Calculated properties

K2Sn2S5 (space group No. 15) was studied in SCAN, where its V/N equals 26.6 A^3/atom.